Calculated properties

- trigonal rubidium gallium zirconium chloride (RbGaZrCl6) [P-31c]: r2SCAN+rVV10 Ga quadrupolar coupling constant CQ (absolute value) 4.00 MHz, highest pure quadrupole resonance frequency of gallium 2.00 MHz, Zr-site Vzz 0.143 ×10²¹ V/m², Zr quadrupolar asymmetry parameter ηQ 0.00, Zr quadrupolar coupling constant CQ (absolute value) 0.608 MHz, highest pure quadrupole resonance frequency of zirconium 0.182 MHz
- triclinic C19H18OS [P-1]: r2SCAN+rVV10 S quadrupolar coupling constant CQ (absolute value) 41.2 MHz, highest pure quadrupole resonance frequency of sulfur 22.4 MHz
- Zn(NO3)2 [Pa-3]: r2SCAN N quadrupolar coupling constant CQ (absolute value) 0.408 MHz, highest pure quadrupole resonance frequency of nitrogen 0.306 MHz, O-site Vzz 21.6 ×10²¹ V/m², O quadrupolar asymmetry parameter ηQ 0.63, O quadrupolar coupling constant CQ (absolute value) 13.4 MHz, highest pure quadrupole resonance frequency of oxygen 3.76 MHz
- monoclinic rubidium potassium chromium bromide (Rb2KCrBr6) [P21/c]: r2SCAN+U+rVV10 K quadrupolar coupling constant CQ (absolute value) 0.425 MHz, highest pure quadrupole resonance frequency of potassium 0.234 MHz, Cr-site Vzz 0.30 ×10²¹ V/m², Cr quadrupolar asymmetry parameter ηQ 0.49, Cr quadrupolar coupling constant CQ (absolute value) 1.07 MHz, highest pure quadrupole resonance frequency of chromium 0.557 MHz
- orthorhombic Bi2OS2 [Ibam]: r2SCAN+rVV10 O quadrupolar coupling constant CQ (absolute value) 0.993 MHz, highest pure quadrupole resonance frequency of oxygen 0.264 MHz, S-site Vzz 7.02 ×10²¹ V/m², S quadrupolar asymmetry parameter ηQ 0.66, S quadrupolar coupling constant CQ (absolute value) 11.8 MHz, highest pure quadrupole resonance frequency of sulfur 6.30 MHz
- orthorhombic intermetallic Mg2ZnBi2 [Ibam]: r2SCAN+rVV10 Zn quadrupolar coupling constant CQ (absolute value) 2.89 MHz, highest pure quadrupole resonance frequency of zinc 0.855 MHz, Bi-site Vzz 28.7 ×10²¹ V/m², Bi quadrupolar asymmetry parameter ηQ 0.32, Bi quadrupolar coupling constant CQ (absolute value) 293 MHz, highest pure quadrupole resonance frequency of bismuth 48.4 MHz
- rhombohedral intermetallic LaMg2Au4Zn [R-3m]: r2SCAN Mg quadrupolar coupling constant CQ (absolute value) 5.03 MHz, highest pure quadrupole resonance frequency of magnesium 1.51 MHz, Zn-site Vzz 1.14 ×10²¹ V/m², Zn quadrupolar asymmetry parameter ηQ 0.00, Zn quadrupolar coupling constant CQ (absolute value) 3.35 MHz, highest pure quadrupole resonance frequency of zinc 1.00 MHz
- In2Nb3S6 [R32]: r2SCAN+rVV10 S quadrupolar coupling constant CQ (absolute value) 3.32 MHz, highest pure quadrupole resonance frequency of sulfur 1.82 MHz
- rhombohedral cesium rubidium indium iodide (CsRbIn2I8) [R-3]: r2SCAN+rVV10 Rb quadrupolar coupling constant CQ (absolute value) 0.210 MHz, highest pure quadrupole resonance frequency of rubidium 0.105 MHz, In-site Vzz -1.37 ×10²¹ V/m², In quadrupolar asymmetry parameter ηQ 0.00, In quadrupolar coupling constant CQ (absolute value) 25.6 MHz, highest pure quadrupole resonance frequency of indium 4.27 MHz
- Sr2Ca5Sn3N2 [Cmmm]: r2SCAN N quadrupolar coupling constant CQ (absolute value) 0.683 MHz, highest pure quadrupole resonance frequency of nitrogen 0.593 MHz
- tetragonal intermetallic SrCu2Al9 [I41/amd]: r2SCAN Cu quadrupolar coupling constant CQ (absolute value) 2.09 MHz, highest pure quadrupole resonance frequency of copper 1.12 MHz
- rhombohedral MgCaAsI [R-3m]: r2SCAN+rVV10 Mg quadrupolar coupling constant CQ (absolute value) 0.795 MHz, highest pure quadrupole resonance frequency of magnesium 0.239 MHz, As-site Vzz -0.101 ×10²¹ V/m², As quadrupolar asymmetry parameter ηQ 0.00, As quadrupolar coupling constant CQ (absolute value) 0.756 MHz, highest pure quadrupole resonance frequency of arsenic 0.378 MHz
- triclinic CaAsP2 [P-1]: r2SCAN As quadrupolar coupling constant CQ (absolute value) 224 MHz, highest pure quadrupole resonance frequency of arsenic 118 MHz
- monoclinic C12H8MnN2O4 [C2/c]: r2SCAN+rVV10 Mn quadrupolar coupling constant CQ (absolute value) 10.8 MHz, highest pure quadrupole resonance frequency of manganese 3.11 MHz
- orthorhombic CsIO4 [Pnma]: r2SCAN I quadrupolar coupling constant CQ (absolute value) 4.16 MHz, highest pure quadrupole resonance frequency of iodine 1.19 MHz
- tetragonal Ca4Sb2S [I4/mmm]: r2SCAN+rVV10 S quadrupolar coupling constant CQ (absolute value) 7.27 MHz, highest pure quadrupole resonance frequency of sulfur 3.63 MHz
- orthorhombic cesium beryllium fluoride (CsBeF3) [Pnma]: r2SCAN Be quadrupolar coupling constant CQ (absolute value) 0.461 MHz, highest pure quadrupole resonance frequency of beryllium 0.246 MHz
- Sc3PdPt2Ga3 [P-62m]: r2SCAN Pd quadrupolar coupling constant CQ (absolute value) 94.4 MHz, highest pure quadrupole resonance frequency of palladium 28.3 MHz, Ga-site Vzz 4.78 ×10²¹ V/m², Ga quadrupolar asymmetry parameter ηQ 0.85, Ga quadrupolar coupling constant CQ (absolute value) 19.8 MHz, highest pure quadrupole resonance frequency of gallium 11.0 MHz
- monoclinic copper manganese chloride (Cu2MnCl6) [P21/c]: r2SCAN+U Mn quadrupolar coupling constant CQ (absolute value) 53.2 MHz, highest pure quadrupole resonance frequency of manganese 15.7 MHz
- tetragonal intermetallic La2ScAl2 [P4/mbm]: r2SCAN Sc quadrupolar coupling constant CQ (absolute value) 21.6 MHz, highest pure quadrupole resonance frequency of scandium 4.63 MHz, Al-site Vzz -0.46 ×10²¹ V/m², Al quadrupolar asymmetry parameter ηQ 0.59, Al quadrupolar coupling constant CQ (absolute value) 1.63 MHz, highest pure quadrupole resonance frequency of aluminum 0.460 MHz
- monoclinic zirconium molybdenum oxide (ZrMo2O8) [C2/c]: r2SCAN Mo quadrupolar coupling constant CQ (absolute value) 7.87 MHz, highest pure quadrupole resonance frequency of molybdenum 2.18 MHz
- tetragonal nickel indium antimonide (Ni5InSb) [P4/mmm]: r2SCAN Sb quadrupolar coupling constant CQ (absolute value) 41.7 MHz, highest pure quadrupole resonance frequency of antimony 12.5 MHz
- BaNiIrO6 [P312]: r2SCAN+U Ni quadrupolar coupling constant CQ (absolute value) 0.472 MHz, highest pure quadrupole resonance frequency of nickel 0.273 MHz, O-site Vzz -7.89 ×10²¹ V/m², O quadrupolar asymmetry parameter ηQ 0.75, O quadrupolar coupling constant CQ (absolute value) 4.88 MHz, highest pure quadrupole resonance frequency of oxygen 1.35 MHz
- monoclinic Ba6Sb2I3Br [C2/m]: r2SCAN+rVV10 Br quadrupolar coupling constant CQ (absolute value) 25.6 MHz, highest pure quadrupole resonance frequency of bromine 12.8 MHz
- NiPdGe2 [P21/m]: r2SCAN Pd quadrupolar coupling constant CQ (absolute value) 51.0 MHz, highest pure quadrupole resonance frequency of palladium 15.2 MHz
- rhombohedral SnCaB2S6 [R-3]: r2SCAN S quadrupolar coupling constant CQ (absolute value) 18.2 MHz, highest pure quadrupole resonance frequency of sulfur 10.1 MHz
- orthorhombic MnAg2GeS4 [Pna21]: r2SCAN Ge quadrupolar coupling constant CQ (absolute value) 3.37 MHz, highest pure quadrupole resonance frequency of germanium 0.552 MHz
- tetragonal intermetallic Nb2VIr9 [P4/mmm]: r2SCAN V quadrupolar coupling constant CQ (absolute value) 0.190 MHz, highest pure quadrupole resonance frequency of vanadium 0.041 MHz
- AlCrMoO6 [P42nm]: r2SCAN+U Cr quadrupolar coupling constant CQ (absolute value) 0.617 MHz, highest pure quadrupole resonance frequency of chromium 0.322 MHz, Mo-site Vzz -3.03 ×10²¹ V/m², Mo quadrupolar asymmetry parameter ηQ 0.69, Mo quadrupolar coupling constant CQ (absolute value) 1.61 MHz, highest pure quadrupole resonance frequency of molybdenum 0.449 MHz
- Zr2V3Ru [R-3m]: r2SCAN V quadrupolar coupling constant CQ (absolute value) 1.79 MHz, highest pure quadrupole resonance frequency of vanadium 0.383 MHz, Ru-site Vzz 5.64 ×10²¹ V/m², Ru quadrupolar asymmetry parameter ηQ 0.03, Ru quadrupolar coupling constant CQ (absolute value) 62.8 MHz, highest pure quadrupole resonance frequency of ruthenium 18.8 MHz
- RbGa(NH2)4 [P4/n]: r2SCAN+rVV10 Ga quadrupolar coupling constant CQ (absolute value) 6.31 MHz, highest pure quadrupole resonance frequency of gallium 3.16 MHz, N-site Vzz -6.62 ×10²¹ V/m², N quadrupolar asymmetry parameter ηQ 0.52, N quadrupolar coupling constant CQ (absolute value) 3.27 MHz, highest pure quadrupole resonance frequency of nitrogen 2.87 MHz
- La3Bi2S [P-3m1]: r2SCAN+rVV10 S quadrupolar coupling constant CQ (absolute value) 2.74 MHz, highest pure quadrupole resonance frequency of sulfur 1.37 MHz